Simulation summary

1. Ge$_{13}$Si [R3], Sn dopant on a Ge site (site 5 of 5), sublattice concentration 1/52: GFN1-xTB (tight binding) calculated energy separation between the highest filled and lowest empty states 0.082 eV
2. Na$_{2}$Li$_{2}$SrP$_{2}$ [R-3m], (11-20)-oriented surface, 6.6 Å thick film: DFT-r2SCAN electron affinity (EA) 2.55 eV
3. RbKCd$_{2}$As$_{2}$ [P-3m1]: DFT-PBEsol bulk elastic modulus 28 GPa
4. MoCo$_{2}$Ni [I4/mmm], neutral Mo antisite on the Ni site, cell size N$_{atoms}$ = 32: DFT-r2SCAN mean outward NN displacement Δr around the defect 0.036 Å, largest host-atom relaxation distance 0.074 Å
5. ordered Cd$_{0.75}$Hg$_{0.25}$Se [Pmc2$_{1}$]: DFT-HSE06 calculated max. energy gap near E$_{F}$ 1.079 eV, calculated energy separation between the highest filled and lowest empty states 1.079 eV
6. Pd8GaTe2 [P-1]: PET-OMAD-S (machine-learned potential) G$_{H}$ 30.37 GPa, modulus of elasticity (Hill average) 85.49 GPa, Hill-averaged Poisson ratio 0.407, isotropic aggregate V$_{P}$ 4.232 km/s, aggregate shear-wave velocity V$_{S}$ 1.672 km/s, Debye temperature from elastic constants 222.3 K
7. RbMgSbBr$_{6}$ [P312], (11-20)-oriented surface, 10.6 Å thick film: PBEsol+D3 electron affinity (EA) 3.77 eV
8. RuIrCuAl [P4mm], (110) surface, 6.1 Å film: HISS+SOC work function φ 4.89 eV